La-Pt-Ga compound LaPtGa2 (Cmcm), (100) surface, thickness t = 8.7 Å | HSE06 | mean density of states in a window of roughly ±0.2 eV centred on E_F: 0.516 states/eV per atom
Ag-Al compound Ag2Al (P4/nmm), (100) surface, thickness t = 4.3 Å | PBEsol (remark: doubtful) | mean density of states in a window of roughly ±0.2 eV centred on E_F: 0.416 states/eV per atom
Ta7Mo (P2/m), neutral Ta-on-Mo antisite, 32-atom cell | PBEsol | mean density of states in a window of roughly ±0.4 eV centred on E_F: 1.228 states/eV per atom
Sc-Al compound ScAl2 (P63/mmc), tantalum on the scandium site (TaSc), substitution level 1/12 | LDA (remark: doubtful: it includes the strain energy of another functional's geometry) | substitution energy: 1.02 eV